{"formula": "CuCr5", "sg": "Cmmm, No. 65", "xc": "HSE06", "remark": "without LO-TO splitting", "highest zone-center phonon frequency [cm-1]": 366}
{"formula": "Sn4Cu2Ag", "sg": "R-3m, No. 166", "xc": "PBEsol", "remark": "without LO-TO splitting", "highest zone-center phonon frequency [cm-1]": 179}
{"formula": "PdAuAgCu", "sg": "I-4m2", "xc": "PET-OMat-S (machine-learned potential)", "remark": "without LO-TO splitting", "highest zone-center phonon frequency [cm-1]": 190}
{"formula": "Ti2VBi", "sg": "P4/mmm", "xc": "PBEsol", "remark": "without LO-TO splitting", "highest zone-center phonon frequency [cm-1]": 263}
{"formula": "Pb4MgSSe4", "sg": "R3m, No. 160", "xc": "r²SCAN", "remark": "without LO-TO splitting", "highest zone-center phonon frequency [cm-1]": 298}
{"formula": "PbSe", "sg": "R-3m, No. 166", "xc": "r2SCAN+rVV10", "remark": "without LO-TO splitting", "highest zone-center phonon frequency [cm-1]": 185}
{"formula": "AcCuOTe", "sg": "P4/nmm", "xc": "PBEsol", "remark": "without LO-TO splitting", "highest zone-center phonon frequency [cm-1]": 396}
{"formula": "Sn7Se5Te2", "sg": "R-3m, No. 166", "xc": "PET-MAD-S 1.6 (machine-learned potential)", "remark": "without LO-TO splitting", "highest zone-center phonon frequency [cm-1]": 154}